DFT results

Crystal; Space group; System; Functional; Theoretical smallest direct gap [eV]
CsAgO; I4/mmm; -; WC; 1.431
SiGe2N4; P21/m; +6.75% shear strain between [001] and [010]; MS2; 3.061
ordered Sn0.5Si0.5O2; No. 65; -; GW (G0W0 from PBE); 3.764
Sr2HfPbO6; No. 12; using the Sr2HfRuO6 cell parameters; DFT-LDA; 3.031